We ran r2SCAN on orthorhombic YNiO$_3$ perovskite and found that its mass density is 6.19 g/cc, its E$_{compound}$ − E$_{competing}$ phases is -50 meV atom⁻¹, its cohesion energy is 5.98 eV/atom and its density of states at the Fermi energy is 0.11 per eV per atom.
When CaHf$_6$TiCo$_6$PtSb$_7$As in R3m is calculated with r2SCAN, the mass density is 9.88 g/cc.
When ordered In$_{0.5}$Ga$_{2.5}$S$_4$ in Cc is calculated with r2SCAN+rVV10, the mass density is 3.77 g/cc, the E$_{compound}$ − E$_{competing}$ phases is 16 meV atom⁻¹ and the cohesion energy is 3.80 eV/atom.
We ran r2SCAN+rVV10 on TlGeTe$_2$ in I4/mcm and found that its mass density is 7.17 g/cc, its E$_{compound}$ − E$_{competing}$ phases is 22 meV atom⁻¹, its cohesion energy is 3.04 eV/atom and its density of states at the Fermi energy is 0.26 per eV per atom.